Computed values

compound & system & theory & remark & result \\
\hline
H-terminated Ru(0001) with one H atom in every fcc hollow & reaction Hf(NMe2)4 → C8H23HfN4* + H* (by C-H scission; Hf(NMe2)4 = tetrakis(dimethylamido)hafnium), 1.01 nm² periodic slab, gas held at 10 Pa & transition-state theory on optB88-vdW//r2SCAN+rVV10 & r2SCAN+rVV10 missed its lab check on sticking probabilities; another reaction may be faster; assumes that the H is carried off; from a constrained structure, not a true saddle; with estimated vibrations & log10 of the net rate per site in s⁻¹ at 150 °C, ignoring competing reactions -2.3; log10 of the net rate per site in s⁻¹ at 250 °C, ignoring competing reactions -2.4; log10 of the net rate per site in s⁻¹ at 350 °C, ignoring competing reactions -2.4; log10 of the net rate per site in s⁻¹ at 450 °C, ignoring competing reactions -2.4 \\
amorphous WO$_{3}$ slab with a surface OH density of 4.1 per nm², modeling the native oxide on tungsten & reaction C6H11O* + H2 → C6H12O + H* at a full inhibitor layer of 3-hexyne (bound by hexyne + H* → C6H11*; 2.7 per nm²), 1.46 nm² of surface per supercell & rev-vdW-DF2//r2SCAN+rVV10 & r2SCAN+rVV10 missed its lab check on layers' densities and losses; one patch of a glass that a learned potential made & activation barrier from the adsorbed state 2.26 eV; E$_{TS}$ relative to the separated reactants 2.22 eV; energy change of reaction from isolated reactants to adsorbed products 1.10 eV; reaction energy from the separated reactants to the separated products 1.51 eV; energy cost of desorbing the volatile by-product 0.41 eV \\
clean TiN(100) surface & reaction [C4H9S]* + Ru(EtCp)(NC4H4) → EtCp* + [C4H9S]Ru(NC4H4) (Ru(EtCp)(NC4H4) = (ethylcyclopentadienyl)(pyrrolyl)ruthenium) at a full inhibitor layer of butanethiol (bound by BuSH → C4H9S* + ½ H2; 5.6 per nm²), less one molecule per cell,, 1.78 nm² of surface per supercell & r2SCAN+rVV10 & not checked against measurements; from a constrained structure, not a true saddle; its electronic state is in doubt; the reference layer relaxed to a lower form & E$_{TS}$ relative to the separated reactants 4.07 eV; activation barrier from the adsorbed state 4.63 eV \\
bare Mo(110) surface & reaction [C7H5O2]* + MoCl5 → Cl* + [C7H5O2]MoCl4* at a full inhibitor layer of benzoic acid (bound by PhCOOH → C7H5O2* + ½ H2; 2.0 per nm²), 1.54 nm² periodic slab, gas held at 10 Pa & transition-state theory on r2SCAN+rVV10 & not checked against measurements; a higher saddle may lie on the way; no saddle was found; the product can fall back, so it assumes a further step that takes 1 s; the products lie above the transition state; with estimated vibrations & log10 of the net rate per site in s⁻¹ at 250 °C, ignoring competing reactions -4.2; log10 of the net rate per site in s⁻¹ at 400 °C, ignoring competing reactions -3.3; log10 of the net rate per site in s⁻¹ at 550 °C, ignoring competing reactions -2.9 \\
bare noncrystalline Al$_{2}$O$_{3}$ & HfCl4 adsorbed on a full inhibitor layer of aniline (bound by aniline → C6H6N* + H*; 2.7 per nm²), less one molecule per cell,, 1.11 nm² of surface per supercell & r2SCAN+rVV10 & one patch of a glass that a learned potential made & nearest-neighbor distance from the molecule's Cl to inhibitor H 2.45 Å; d(Hf_ads–O_surf), shortest 2.16 Å; precursor Hf height above the top non-hydrogen atom of the undisturbed layer -3.1 Å; Bader charge of the adsorbate -0.08 e \\
bare W(110) surface & WF6 adsorbed on a full inhibitor layer of butanethiol (bound by BuSH → C4H9S* + ½ H2; 6.1 per nm²), 1.48 nm² of surface per supercell & transition-state theory on r2SCAN+rVV10 & not checked against measurements; the adsorbed precursor is ionized, so this holds only at about one per cell; with estimated vibrations & Arrhenius activation energy for molecular desorption (400 °C) 0.77 eV; log10 A (s⁻¹), molecular desorption, 400 °C 15.5; log10 of the rate coefficient for molecular desorption in s⁻¹ at 250 °C 8.1; log10 of the rate coefficient for molecular desorption in s⁻¹ at 400 °C 9.7; log10 of the rate coefficient for molecular desorption in s⁻¹ at 550 °C 10.8 \\
amorphous SiO$_{2}$ surface with an OH density of 4.1 nm⁻² & reaction O-[C10H23Si]* + MoCl5 → O-MoCl4* + [C10H23Si]Cl at a full inhibitor layer of (dimethylamino)dimethyl(octyl)silane (bound by SiMe2(nOct)(NMe2) + H* → SiC10H23* + C2H7N; 2.8 per nm²), 1.45 nm² of surface per supercell & r2SCAN+rVV10 & one patch of a glass that a learned potential made; the slab has a lower form & q$_{B}$(reacting O, TS) from Bader charge analysis -1.54 e; q$_{B}$(reacting Si, TS) from Bader charge analysis 2.88 e; q$_{B}$(reacting Mo, TS) from Bader charge analysis 2.16 e; q$_{B}$(reacting Cl, TS) from Bader charge analysis -0.58 e \\
amorphous InGaZnO$_{4}$ surface with an OH density of 6.9 nm⁻² & reaction Ru(tmm)(CO)3 → Ru(tmm)(CO)2* + CO (Ru(tmm)(CO)3 = tricarbonyl(trimethylenemethane)ruthenium) at a full inhibitor layer of aniline (bound by aniline + OH* → C6H6N* + H2O; 4.3 per nm²), less one molecule per cell,, 1.16 nm² periodic slab, gas held at 10 Pa & transition-state theory on rev-vdW-DF2//r2SCAN+rVV10 & not checked against measurements; a higher saddle may lie on the way; one patch of a glass that a learned potential made; the slab has a lower form; with estimated vibrations & log10 of the net rate per site in s⁻¹ at 150 °C, ignoring competing reactions -30.9; log10 of the net rate per site in s⁻¹ at 250 °C, ignoring competing reactions -25.1; log10 of the net rate per site in s⁻¹ at 350 °C, ignoring competing reactions -21.2 \\
bare Cu(100) surface & reaction Ru(tmm)(CO)3 → Ru(tmm)(CO)2* + CO* (Ru(tmm)(CO)3 = tricarbonyl(trimethylenemethane)ruthenium) at a full inhibitor layer of (dimethylamino)trimethylsilane (bound by SiMe3(NMe2) → SiC5H14N* + ½ H2; 2.0 per nm²), less one molecule per cell,, 1.01 nm² of surface per supercell & rev-vdW-DF2//r2SCAN+rVV10 & not checked against measurements & E$_{TS}$ relative to the separated reactants -0.53 eV; activation barrier from the adsorbed state 0.27 eV; shift of the transition-state energy by the inhibitor, inhibited less uninhibited surface, each at its best site -0.03 eV; energy change of reaction from isolated reactants to adsorbed products -1.28 eV \\
bare Co(0001) surface & reaction CoCp2 → C10H9Co* + H* (by C-H scission; CoCp2 = bis(cyclopentadienyl)cobalt) at a full inhibitor layer of butanethiol (bound by BuSH → C4H9S* + ½ H2; 6.1 per nm²), less one molecule per cell,, 1.47 nm² of surface per supercell & optB88-vdW//r2SCAN+rVV10 & not checked against measurements & energy change of reaction from isolated reactants to adsorbed products 0.37 eV \\
AlN(0001), with NH2 on three in four of the top Al atoms and NH3 on the rest, carrying the product of Mo(MeCp)(CO)2(NO) → Mo(MeCp)(CO)(NO)* + CO & H2 adsorbed, 1.00 nm² periodic slab, gas held at 10 Pa & transition-state theory on r2SCAN+rVV10 & not checked against measurements; the polar slab has an unscreened field & log₁₀ of the equilibrium fractional surface coverage of the undissociated molecule at 250 °C, reactions excluded -7.2 \\
Cu2O(100) with 5.6 bridging OH per nm² (a model of copper's native oxide), carrying the product of O-H* + RuCpEt(CO)2 → O-RuEt(CO)2* + CpH & reaction RuEt(CO)2* + H2 → RuH(CO)2* + C2H6, 1.43 nm² periodic slab, gas held at 10 Pa & transition-state theory on optB88-vdW//r2SCAN+rVV10 & not checked against measurements; a higher saddle may lie on the way; its electronic state is in doubt; the path was followed in a higher electronic state; the precursor's own reaction is doubtful & log10 of the net rate per site in s⁻¹ at 150 °C, ignoring competing reactions -11.3; log10 of the net rate per site in s⁻¹ at 250 °C, ignoring competing reactions -8.7; log10 of the net rate per site in s⁻¹ at 350 °C, ignoring competing reactions -6.8; log10 of the net rate per site in s⁻¹ at 450 °C, ignoring competing reactions -5.5 \\
amorphous Si3N4 with 4.3 NH2 and 4.3 NH per nm² & tetrakis(dimethylamido)hafnium adsorbed on a full inhibitor layer of 1,2-ethanedithiol (bound by ethanedithiol + NH2* → C2H5S2* + NH3; 3.4 per nm²), less one molecule per cell,, 1.16 nm² cell, gas at 10 Pa & transition-state theory on rev-vdW-DF2//r2SCAN+rVV10 & not checked against measurements; one patch of a glass that a learned potential made; the reference layer relaxed to a lower form; the slab has a lower form; with estimated vibrations & log₁₀ of the equilibrium fractional surface coverage of the undissociated molecule at 250 °C, reactions excluded -9.4 \\
wurtzite CoO(0001) with 5.7 bridging OH per nm² (a model of cobalt's native oxide), carrying the product of MoO2Cl2 → MoO2Cl* + Cl* & H2 adsorbed, 1.40 nm² of surface per supercell & r2SCAN+rVV10 & - & d(H_ads–Co_surf), shortest 2.95 Å; Bader charge of the adsorbate -0.01 e \\
amorphous MoO$_{3}$ with an OH density of 4.1 nm⁻², as a model of native Mo oxide & reaction O-H* + MoO2Cl2 → O-MoO2Cl* + HCl at a full inhibitor layer of pyridine (bound by pyridine → C5H4N* + H*; 2.0 per nm²), 1.46 nm² of surface per supercell & HSE06-D3(BJ)//r2SCAN+rVV10 & not checked against measurements; a structure isn't fully relaxed; from a constrained structure, not a true saddle; its electronic state is in doubt; one patch of a glass that a learned potential made & activation barrier from the adsorbed state 0.70 eV \\
amorphous HfO2 with 6.7 OH per nm² & reaction O-H* + HfCl4 → O-HfCl3* + HCl at a full inhibitor layer of CF3C2H4SH (bound by CF3C2H4SH + OH* → C3H4SF3* + H2O; 3.3 per nm²), 1.19 nm² cell & r2SCAN+rVV10 & an unconfirmed saddle; one patch of a glass that a learned potential made & H–Cl distance between the reacting atoms in the transition state 1.38 Å; Hf–O distance between the reacting atoms in the transition state 1.99 Å; O–H distance between the reacting atoms in the transition state 1.55 Å; Hf–Cl distance between the reacting atoms in the transition state 4.07 Å \\